Crystal & Symmetry & Method & Result \\
\hline
KMnGa$_{2}$(PO$_{4}$)$_{3}$·2H$_{2}$O & C2/c & HSE06 & calculated smallest direct gap 4.82 eV \\
CsInO$_{2}$ & I$\bar{4}$2d & HSE06 & calculated smallest direct gap 3.37 eV; calculated fundamental gap including spin–orbit effects 3.37 eV \\
C$_{12}$H$_{18}$MnO$_{14}$S$_{2}$ & P$\bar{1}$ & r2SCAN+U+rVV10 & calculated smallest direct gap 1.95 eV \\
NiIn2GeO6 & R3 & HSE06 & calculated smallest direct gap 3.27 eV \\
RbCuICl6 & C2 & HSE06 & calculated smallest direct gap 2.80 eV; calculated fundamental gap including spin–orbit effects 2.74 eV \\
cubic double perovskite Sr2MnWO6 & - & HSE06 & calculated smallest direct gap 2.76 eV; calculated fundamental gap including spin–orbit effects 2.73 eV \\
C3H5N2NaO4S & P21/c & HSE06 & calculated smallest direct gap 6.30 eV; calculated fundamental gap including spin–orbit effects 6.27 eV \\
MoAs$_{2}$O$_{7}$ & P2$_{1}$/c & HSE06 & calculated smallest direct gap 4.02 eV; calculated fundamental gap including spin–orbit effects 3.75 eV \\